Calculated properties

Crystal, Space group, Method, Remark, Energy of mixing from Fe2NiB2 and Fe2CoB2 in the Cmmm structure [meV/atom]
Fe4CoNiB4, C2/m, PBEsol, doubtful: the cell and its end members may not have kept one structure, 2.174